Simulation summary

HSE06 on r2SCAN+rVV10 geometries run on sphalerite-type ZnO with Se on 2.08% of the anion positions, no applied stress or strain, modeled with a Zn48O47Se cell (remark: not checked against measurements) finished: energy relative to the wurtzite-type (B4) structure = 21.0 meV per formula unit
r2SCAN+rVV10 run on beryllium and titanium co-doped zinc blende AlN, 16.7 at.% Be and 16.7 at.% Ti on the cation sublattice, unstressed, disorder represented by a single Al32Be8Ti8N48 quasirandom cell (remark: not checked against measurements) finished: energy relative to the wurtzite-type (B4) structure = 43.4 meV per formula unit
DFT (r2SCAN) run on cation-deficient rocksalt ZnO with 8.33% La and 4.17% compensating vacancies on the cation sublattice, unstressed, disorder represented by a single Zn42La4O48 quasirandom cell (remark: the same calculation in r2SCAN+rVV10 missed its lab check) finished: energy relative to the wurtzite-type (B4) structure = 169.9 meV per formula unit